gaseous HfH3Cl⁻, doublet, anion of: chlorotrihydridohafnium; ωB97X-D3(BJ); Hf-H distance (center to ligand) 1.920 Å; Hf-Cl distance 2.439 Å; smallest Cl-Hf-H angle 104 degrees; largest Cl-Hf-H angle 132 degrees; smallest H-Hf-H angle 97 degrees; largest H-Hf-H angle 127 degrees
Si0.5Ge0.5(100)(2×1) surface with one hydrogen atom bonded to each end of every dimer, Cl atom (in ClH2Si; bonded to Si) of the adsorbed product of the step Si-H* + SiH2Cl2 → Si-SiH2Cl* + HCl, at a coverage of 0.82/nm²; HSE06 ΔSCF on r2SCAN+rVV10 geometries (remark: not checked against measurements; one random arrangement of the alloy; the product may have lower forms); core-level Cl 2p3/2 binding-energy shift (relative to Cl bonded to Si in gaseous SiH2Cl2) -2.21 eV
[Cu(NH3)5]²⁺ in aqueous solution, square pyramidal, doublet; ωB97M-V/SMD//B3LYP-D4 with no outer waters; lowest Wiberg bond order from Cu to ammonia 0.09; highest Wiberg bond order from Cu to ammonia 0.23
perovskite-phase SrTiO3, coherent (001) epilayer on SrRuO3 substrate, SG Cc; DD-PBE0 on r2SCAN+rVV10 geometries (remark: not checked against measurements; its symmetry isn't settled); calculated band gap 3.5 eV
the reaction hfac* + O* → CF3C(O)CC(CF3)O* + OH* on Rh(111), hfac: hexafluoroacetylacetonate; harmonic transition-state theory on RPBE//rev-vdW-DF2; log10 of the forward rate constant in s⁻¹ (200 °C, per site at unit coverages) 3.9; log10 of the forward rate constant in s⁻¹ (300 °C, per site at unit coverages) 5.7; log10 of the forward rate constant in s⁻¹ (400 °C, per site at unit coverages) 6.9; log10 of the backward rate constant in s⁻¹ (300 °C, per site at unit coverages) 5.8
cristobalite-like GeSe2 in I-42d, No. 122, Ta_Ge defect, using elemental reference phases for the atomic chemical potentials; HSE06 (remark: a hybrid suits this metal reservoir poorly; not checked against measurements); formation energy with Fermi level in mid gap -0.32 eV; most stable charge with Fermi level in mid gap 0.00 e; formation energy with Fermi level at valence band top (charge +1) -1.42 eV; formation energy with Fermi level at valence band top (charge 0) -0.32 eV; formation energy with Fermi level at valence band top (charge -1) 1.40 eV; formation energy with Fermi level at valence band top (charge -2) 3.27 eV
gaseous Se(NCO)2, name: bis(isocyanato)selenium; ωB97X-D3(BJ); Se-N distance (center to ligand) 1.837 Å; N-Se-N angle 100 degrees
ferroelectric TaLiO3 in R3c, No. 161, Sn_Li defect; r2SCAN with HSE06 band edges; zero phonon line (hole capture at charge +1) 3.65 eV; relaxation energy (hole capture at charge +1) 1.27 eV; mean phonon energy (hole capture at charge +1) 55 meV; lower bound on the Huang Rhys factor (hole capture at charge +1) 23.1; classical barrier to nonradiative capture (hole capture at charge +1) 1.12 eV; emission width at 300 K (hole capture at charge +1) 0.70 eV
H-containing amorphous SiBCN (8 at.% H, simulated as Si28B24N54C8H10), reaction B-N + H2O → B-OH + H-N of one molecule with one B-N bond, local geometry of one bond chosen for a low-lying saddle point: length 1.46 Å, target B attached to 2 N and 1 C, departing N attached to 1 B and 2 Si at 109° and 114° relative to the bond; PBE0-D3(BJ) on r2SCAN+rVV10 geometries (remark: the glass is a bond-switching model; this glass's gap and easiest reactions may be those of defects); calculated gap of the cell at Γ (before the molecule comes) 4.09 eV; calculated gap of the cell at Γ (with the molecule beside it, before it reacts) 4.11 eV
GaN:Ca,Si (16.7 and 16.7 cat%, respectively), layered hexagonal structure with the layers fixed flat, σ = 0, single SQS configuration, Ga32Ca8Si8N48; PBEsol (remark: the same calculation in HSE06 missed its lab check); calculated band gap (counting any defect levels) 1.1 eV
amorphous indium gallium zinc oxide with an atomic ratio of In:Ga:Zn = 10:1:1, O atom (bonded to 3 In and 1 Zn; 2.83 Å from the defect) at an O vacancy holding one H (charge +1; as H on metal; the missing O was bonded to 4 In; nearest metals In at 2.1 Å, In at 2.2 Å, In at 2.3 Å, In at 2.6 Å and In at 3.5 Å); r2SCAN (remark: not checked against measurements; a learned potential made the glass; without the cell's charged background, about 0.2 eV higher per unit of positive charge; with the core hole its sign may differ); initial-state O 1s binding-energy shift (relative to its element's mean in the defect-free film) 0.48 eV; initial-state O 1s binding-energy shift (relative to the same atom without the defect) -0.01 eV
Ti-site co-substituted SrTiO3 perovskite (1 Mg + 1 W, 4-f.u. cell), lowest-energy config. found, stress = 0, SG P-1, pseudocubic a ≤ b ≤ c; PBEsol on r2SCAN+rVV10 geometries (remark: this method missed its lab check; its symmetry isn't settled); optical permittivity along a 5.37; optical permittivity along b 5.37; optical permittivity along c 5.31
an isolated pair of neutral Ca and Os atoms, lowest electronic state found, head-on collision, by centre-of-mass energy; scalar-relativistic LDA (remark: not checked against measurements); distance of closest approach (at 300 eV) 0.840 Å; distance of closest approach (at 1000 eV) 0.617 Å; distance of closest approach (at 3000 eV) 0.439 Å
SiO2/Si(111) stack, Si atom (bonded to 3 O at 1.62 to 1.63 Å and 1 Si at 2.38 Å; 1.3 Å from the defect's centre; 6.0 Å into the amorphous SiO2 from the interface) at an O vacancy (charge 0; 5.1 Å into the amorphous SiO2 from the interface) in a stack; r2SCAN ΔSCF on HSE06 geometries (remark: atoms' shifts narrowly missed their lab check; one small model of the interface; the frozen core made Si's shifts 12% too large in test molecules); core-level Si 2p binding-energy shift (relative to the same atom without the defect) -0.66 eV
diamond cubic Si in Fd-3m, interstitial H, net spin 0 μB at charge +1 and 1 μB at charge 0; HISS (remark: one charge is never the lowest (negative U); this method missed its lab check); transition level above valence band (+1/0) 1.21 eV; transition level below conduction band (+1/0) 0.21 eV; vs observed: Si (Fd-3m): defect level below the conduction band = 0.16 eV (for H, donor, isolated interstitial hydrogen), defect level below the conduction band = 0.16 eV (for H, donor level, interstitial hydrogen)
SiI2CH3 adsorbed on Si-terminated tetragonal WSi2(112); optB88-vdW//rev-vdW-DF2 (remark: the same calculation in rev-vdW-DF2 missed its lab check); formation energy (against CH4(g), SiH4(g), HI(g) and H2(g)) -2.78 eV
gaseous W(OH), name: hydroxotungsten; binary-encounter-Bethe (BEB) theory on Hartree-Fock orbitals with an ωB97M-V threshold (remark: not checked against measurements; Hartree-Fock's electronic state may differ from DFT's; a ground state's spin is unsure); total electron-impact ionization cross section at 8 eV 0.104 Å²; total electron-impact ionization cross section at 10 eV 0.668 Å²; total electron-impact ionization cross section at 12 eV 1.48 Å²; total electron-impact ionization cross section at 15 eV 2.59 Å²; total electron-impact ionization cross section at 20 eV 4.17 Å²; total electron-impact ionization cross section at 30 eV 6.05 Å²
W(110) (clean surface), reaction HfCp(NMe2)3 → Hf(C5H5)(NMe2)2* + NMe2* (HfCp(NMe2)3 = (cyclopentadienyl)tris(dimethylamido)hafnium) at a full inhibitor layer of ethanethiol (bound by EtSH → C2H5S* + ½ H2; 6.1 per nm²), less one molecule per cell,, 1.48 nm² supercell, gas pressure 10 Pa; transition-state theory on r2SCAN+rVV10 (remark: not checked against measurements; from a constrained structure, not a true saddle; the inhibitors move aside, over an unknown barrier; with estimated vibrations); log10 of the prefactor of the reaction from the adsorbed state in s⁻¹ (250 °C) 8.2; log10 of the rate constant of the reaction from the adsorbed state in s⁻¹ (250 °C) -23.5
oxidative addition reaction Mo(CO)5 + CH3OH → MoH(CH3O)(CO)5 in the gas phase; ωB97X-D3(BJ); O-H distance (broken bond, in the product) 3.63 Å; O-H Mayer bond order (broken bond, in the product) 0.02; Mo-O distance (new bond in the product) 2.05 Å; Mo-O Mayer bond order (new bond in the product) 0.80; Mo-H distance (new bond in the product) 1.73 Å; Mo-H Mayer bond order (new bond in the product) 0.68
Al7ScN8 in Cm, No. 8, Ru_Al defect, chemically ordered alloy, host site 2a with 4-fold N coordination, d_avg = 1.91 Å, in the growth limit that most favors the defect, μ_Ru = 0 eV and μ_Al = -2.23 eV vs. the elements; r2SCAN with HSE06 band edges (remark: the host itself is unstable; the chemical potentials are unsure; not checked against measurements); formation energy with Fermi level at valence band top (charge +2) -0.18 eV; formation energy with Fermi level at valence band top (charge +1) 1.18 eV; formation energy with Fermi level at valence band top (charge 0) 3.92 eV; formation energy with Fermi level at valence band top (charge -1) 7.49 eV; formation energy with Fermi level at valence band top (charge -2) 11.45 eV; formation energy with Fermi level in mid gap 3.85 eV
neutral La atom interacting with a neutral Pt atom in vacuum, spin treatment: unrestricted, state: lowest found; scalar-relativistic r2SCAN (remark: spin-contaminated, so the true ground state's may differ); net number of unpaired spins (0.7 Å apart) 1
amorphous GaZnO_x (Ga/Zn = 5/1), O atom (bonded to 3 Ga; 2.81 Å from the defect) at an O vacancy holding one H (charge +1; as H on metal; the missing O was bonded to 3 Ga; nearest metals Ga at 1.8 Å, Ga at 2.0 Å, Ga at 2.0 Å, Zn at 3.2 Å and Ga at 3.4 Å); r2SCAN (remark: not checked against measurements; a learned potential made the glass; includes a lasting rearrangement of the glass; without the cell's charged background, about 0.2 eV higher per unit of positive charge; with the core hole its sign may differ); initial-state O 1s binding-energy shift (relative to its element's mean in the defect-free film) 0.18 eV; initial-state O 1s binding-energy shift (relative to the same atom without the defect) 0.39 eV
ionizing electron–Co(SiCl3)(CO) collision yielding a rearranged Co(SiCl3) cation, neutral CO and 2 free electrons in the gas phase; ωB97M-V//ωB97X-D3(BJ) (remark: not checked against measurements; a ground state's spin is unsure); thermochemical threshold energy at 0 K 9.26 eV
Al in Fm-3m, No. 225, Pt on Al's site at the intrinsic stacking fault on (111); r2SCAN (VASP) (remark: this method missed its lab check); change in the fault energy per 1% of sites (estimated for a dilute random solution) 5.3 mJ/m²